crystal & symmetry & system & functional & computed smallest direct gap [eV] \\
\hline
Pb2BiTaO6 & Pmm2 & at 1.5 GPa & rev-vdW-DF2 & 1.445 \\
AlBN2 & #156 & strained +0.75% in shear between [1-100] and [11-20] & GLLB-SC & 6.956 \\
Sn2TiS3Se3 & #8 & - & hybrid DFT (HSE06) & 1.225 \\
SiGeO4 & #4 & - & B3LYP & 6.679 \\